Calculated properties

- Tl3PbIn3Br8 in R-3m: r2SCAN+rVV10 heat of formation -0.83 eV per atom
- Cu6MgOF11 in P1: r2SCAN+U EFG tensor eigenvalue Vzz for Mg 0.79 ×10²¹ V/m², asymmetry parameter of the electric field gradient at Mg 0.56, size of the Mg NMR quadrupolar coupling CQ 3.78 MHz, highest-frequency Mg NQR line 1.08 MHz, EFG tensor eigenvalue Vzz for O -1.99 ×10²¹ V/m², asymmetry parameter of the electric field gradient at O 1